Calculated properties

2H-WS2 [P6_3/mmc], K incorporated on the W sublattice (K(W))
functional: r²SCAN+rVV10
remark: a lower state may be missing; the spin is unsure
unpaired electron count at charge -2: 1
K local moment for q = -2 (PAW sphere): 0.03 μ_B

monoclinic ZrO2 [P2_1/c], Rh incorporated on the Zr sublattice (Rh(Zr)), N↑ − N↓ equivalent to 0 μB at q = -1 and 1 μB at q = -2
functional: r2SCAN
remark: one charge is never the lowest (negative U); the carrier changes its orbital on the way; the host also self-traps holes; such barriers missed their lab check, and real ones can be far lower
classical barrier to hole trapping by the defect in charge state -2, from configuration-coordinate curves: 1.12 eV
activation barrier for capture of a hole at charge -2, Marcus model: 1.08 eV

solid Cu2(C10H19N2)2 (C10H19N2 has SMILES CC(C)(C)N=C1CCC(C)(C)[N-]1), molecular solid, space group: P21/c, formula units per primitive cell: 2
functional: rev-vdW-DF2
mean r(Cu–N): 1.876 Å
mean bridged Cu-Cu distance: 2.462 Å
shortest intermolecular hydrogen–hydrogen contact distance: 2.21 Å
shortest intermolecular C···H distance: 2.79 Å
shortest intermolecular N···H distance: 2.89 Å
shortest intermolecular Cu···C distance: 3.81 Å

bare Al(100) following chlorine adsorption, 18.9 × 10¹⁴ cm⁻² Cl added, removal of one surface atom as AlCl2(g), 1.27 nm^2 surface supercell
functional: RPBE//r²SCAN+rVV10
remark: not checked against measurements; a rebuilt layer, which a real surface needn't reach; an upper bound
minimum removal energy over the sites sampled, any ligands coming from the surface: 0.25 eV